First-principles data

compound  theory  remark  harmonic free energy of adsorption at 10 Pa (200 °C) [eV]  harmonic free energy of adsorption at 10 Pa (300 °C) [eV]  harmonic free energy of adsorption at 10 Pa (400 °C) [eV]
Al(CH2CHCH2)(CH3)2* on Al-terminated NiAl(100)  r²SCAN+rVV10//rev-vdW-DF2  the same calculation in rev-vdW-DF2 missed its lab check on binding energies  -1.33  -1.02  -0.71
CO2 on Si/Ti-terminated Ti5Si3(0001)  optB88-vdW//rev-vdW-DF2  the same calculation in rev-vdW-DF2 missed its lab check on binding energies; the program warned about an electronic state  -1.07  -0.82  -0.58
Al(C2H5)Cl2 adsorbed on θ-CuAl2(101) (Al/Cu-terminated)  optB88-vdW//rev-vdW-DF2  the same calculation in rev-vdW-DF2 missed its lab check on binding energies  -0.22  0.04  0.31
AlCl2I adsorbed on Al/Cu-terminated η2-CuAl(001) (axes b < c < a)  optB88-vdW//rev-vdW-DF2  the same calculation in rev-vdW-DF2 missed its lab check on binding energies  -1.02  -0.75  -0.48